[r2SCAN meta-GGA] Ta3Al3C (space group Fd-3m): enthalpy of formation = -0.5 eV/atom
[r²SCAN+U] VO2 (space group Pmma): enthalpy of formation = -2.5 eV/atom; vs lab value: V2O4 (P21/c): formation enthalpy = -344 kcal/mol (298 K)
[r²SCAN+rVV10] HgZn2Se3 (space group I-4m2): enthalpy of formation = -0.6 eV/atom
[r²SCAN+rVV10] Bi2GeTeO8 (space group P-1): enthalpy of formation = -1.5 eV/atom
[r2SCAN meta-GGA] Ni3ZnGaGe (space group P-6m2): enthalpy of formation = -0.3 eV/atom
[r2SCAN meta-GGA] Ca6RuBi2 (space group P21/c): enthalpy of formation = -0.4 eV/atom
[GGA-PBEsol] ScCoBC (space group P4/nmm): enthalpy of formation = -0.5 eV/atom
[r2SCAN meta-GGA] NiPd2ZnAl2 (space group Pmc21): enthalpy of formation = -0.7 eV/atom
[r²SCAN+D4] CdV2O6 (space group Cmce): enthalpy of formation = -2.3 eV/atom
[r2SCAN meta-GGA] SnSi5 (space group P-3m1): enthalpy of formation = 0.1 eV/atom
[r²SCANh] hexagonal BaTiO3: enthalpy of formation = -3.4 eV/atom; vs lab value: BaTiO3 (P4mm): formation enthalpy = -1659.8 kJ/mol (298 K)
[r2SCAN meta-GGA] Li4CoH4 (space group I4/m): enthalpy of formation = -0.3 eV/atom
[r2SCAN meta-GGA] Mg17HgSi9 (space group P31m): enthalpy of formation = -0.2 eV/atom
[HSE06 hybrid DFT] Bi2TiO5 (space group Cmc21): enthalpy of formation = -1.9 eV/atom
[r²SCAN+rVV10] Sb2OSe2 (space group C2/m): enthalpy of formation = -0.7 eV/atom
[r2SCAN meta-GGA] CsInSb4 (space group Pnma): enthalpy of formation = -0.3 eV/atom
[HSE06 hybrid DFT] Li2Zn2InGaP4 (space group Pmm2): enthalpy of formation = -0.5 eV/atom
[r2SCAN meta-GGA] TaCu3 (space group P4/mmm): enthalpy of formation = 0.1 eV/atom
[r²SCAN+rVV10] MgRuAlB6 (space group Pbam): enthalpy of formation = -0.3 eV/atom
[r2SCAN meta-GGA] Ba2Pd2Au (space group Cmcm): enthalpy of formation = -0.7 eV/atom
[HSE06 hybrid DFT] NaInS2 (space group R-3m): enthalpy of formation = -1.0 eV/atom
[r2SCAN meta-GGA] La2Cu2O5 (space group Pbam): enthalpy of formation = -2.4 eV/atom
[r²SCAN+U] NiCr2O7 (space group Cmcm): enthalpy of formation = -1.5 eV/atom
[PBE0] BaSr7Ga4Nb4O24 (space group P3m1): enthalpy of formation = -2.8 eV/atom